At the DFT (r2SCAN) level, TaVGe (Pnma) shows a ⟨q_Bader⟩(Ta) of 0.84 e, a ⟨q_Bader⟩(V) of 0.65 e and a ⟨q_Bader⟩(Ge) of -1.50 e.
At the DFT (r2SCAN) level, Ba3Ca2Ag4 (C2/m, no. 12) shows a ⟨q_Bader⟩(Ba) of 1.05 e, a ⟨q_Bader⟩(Ca) of 1.10 e and a ⟨q_Bader⟩(Ag) of -1.34 e.